r²SCAN gives Ca₂Pt₄Ge₃Bi in P4̄m2, no. 115 a PDOS(E_F) of calcium 3d orbitals per eV per atom of Ca of 0.30, a PDOS(E_F) of platinum 5d orbitals per eV per atom of Pt of 0.34, a PDOS(E_F) of germanium 4s orbitals per eV per atom of Ge of 0.068, a PDOS(E_F) of germanium 4p orbitals per eV per atom of Ge of 0.47, a PDOS(E_F) of bismuth 6s orbitals per eV per atom of Bi of 0.085 and a PDOS(E_F) of bismuth 6p orbitals per eV per atom of Bi of 0.33. r²SCAN gives Ta₅Ru in P4/mmm, no. 123 a PDOS(E_F) of tantalum 5d orbitals per eV per atom of Ta of 0.66 and a PDOS(E_F) of ruthenium 4d orbitals per eV per atom of Ru of 0.33. r²SCAN gives V₂Ga₃Al₄ in C2/m, no. 12 a PDOS(E_F) of vanadium 3d orbitals per eV per atom of V of 0.97, a PDOS(E_F) of gallium 4s orbitals per eV per atom of Ga of 0.027, a PDOS(E_F) of gallium 4p orbitals per eV per atom of Ga of 0.14 and a PDOS(E_F) of aluminum 3p orbitals per eV per atom of Al of 0.11. r²SCAN gives YFe2BC in Cmcm a PDOS(E_F) of yttrium 4d orbitals per eV per atom of Y of 0.22, a PDOS(E_F) of iron 3d orbitals per eV per atom of Fe of 0.41, a PDOS(E_F) of boron 2p orbitals per eV per atom of B of 0.18 and a PDOS(E_F) of carbon 2p orbitals per eV per atom of C of 0.13. r²SCAN gives W₃NiRh₄ in I4/mmm, no. 139 a PDOS(E_F) of tungsten 5d orbitals per eV per atom of W of 0.63, a PDOS(E_F) of nickel 3d orbitals per eV per atom of Ni of 0.98 and a PDOS(E_F) of rhodium 4d orbitals per eV per atom of Rh of 0.47. r2SCAN+rVV10 gives TiNb₂Se₂S₄ in R3m, no. 160 a PDOS(E_F) of titanium 3d orbitals per eV per atom of Ti of 0.036, a PDOS(E_F) of niobium 4d orbitals per eV per atom of Nb of 1.10, a PDOS(E_F) of selenium 4p orbitals per eV per atom of Se of 0.018 and a PDOS(E_F) of sulfur 3p orbitals per eV per atom of S of 0.13. r2SCAN+rVV10 gives Y4CTe3 in Cmmm a PDOS(E_F) of yttrium 4d orbitals per eV per atom of Y of 0.54, a PDOS(E_F) of carbon 2p orbitals per eV per atom of C of 0.061, a PDOS(E_F) of tellurium 5s orbitals per eV per atom of Te of 0.004 and a PDOS(E_F) of tellurium 5p orbitals per eV per atom of Te of 0.076. r²SCAN gives Y₃GeOS in P2₁/m, no. 11 a PDOS(E_F) of yttrium 4d orbitals per eV per atom of Y of 0.41, a PDOS(E_F) of germanium 4s orbitals per eV per atom of Ge of 0.003, a PDOS(E_F) of germanium 4p orbitals per eV per atom of Ge of 0.16, a PDOS(E_F) of oxygen 2p orbitals per eV per atom of O of 0.041 and a PDOS(E_F) of sulfur 3p orbitals per eV per atom of S of 0.046. r²SCAN predicts that BaNiPu₂N₄ in Cmcm, no. 63 has a PDOS(E_F) of barium 5d orbitals per eV per atom of Ba of 0.083, a PDOS(E_F) of nickel 3d orbitals per eV per atom of Ni of 0.43, a PDOS(E_F) of plutonium 6d orbitals per eV per atom of Pu of 0.092, a PDOS(E_F) of plutonium 5f orbitals per eV per atom of Pu of 0.94 and a PDOS(E_F) of nitrogen 2p orbitals per eV per atom of N of 0.072. r²SCAN gives HfPd4Pt3 in Immm a PDOS(E_F) of hafnium 5d orbitals per eV per atom of Hf of 0.14, a PDOS(E_F) of palladium 4d orbitals per eV per atom of Pd of 0.73 and a PDOS(E_F) of platinum 5d orbitals per eV per atom of Pt of 0.61. r²SCAN gives HfZrC in C2/m a PDOS(E_F) of hafnium 5d orbitals per eV per atom of Hf of 0.72, a PDOS(E_F) of zirconium 4d orbitals per eV per atom of Zr of 0.79 and a PDOS(E_F) of carbon 2p orbitals per eV per atom of C of 0.076. r²SCAN gives Hf₂Ti₄Ge₃C₃ in C2/c, no. 15 a PDOS(E_F) of hafnium 5d orbitals per eV per atom of Hf of 0.47, a PDOS(E_F) of titanium 3d orbitals per eV per atom of Ti of 0.71, a PDOS(E_F) of germanium 4s orbitals per eV per atom of Ge of 0.019, a PDOS(E_F) of germanium 4p orbitals per eV per atom of Ge of 0.21 and a PDOS(E_F) of carbon 2p orbitals per eV per atom of C of 0.049.